Simulation summary

At the HSE06 level, Lu_Hf-Li_i in baddeleyite-type HfO2 (charge +1, spin 1/2, about C1 symmetry, nucleus: Hf with 7 O at 2.04 to 2.22 Å, 2.14 Å from the atom with the most spin) (remark: the isotropic part lacks core polarization) shows a ¹⁷⁷Hf Fermi contact hyperfine interaction of -18.9 MHz and a ¹⁷⁷Hf dipolar HFC A_dip (A∥ = A_iso + 2A_dip) of -0.74 MHz.